An In atom (with a share of the trapped electrons; neighbours O at 2.16, 2.21, 2.32 and 2.33 Å; nearest metal Zn at 2.73 Å; 1.9 Å from the defect) at an O vacancy (charge 0; the missing O was bonded to 2 In, 1 Ga and 1 Zn; nearest metals In at 1.9 Å, Zn at 2.0 Å, Ga at 2.0 Å, In at 2.1 Å and Zn at 3.3 Å) in amorphous InGaZnO4 was studied in LAK ΔSCF on r2SCAN geometries (remark: not checked against measurements; a learned potential made the glass), where its In 3d BE shift vs. mean In BE of the defect-free film equals 0.00 eV.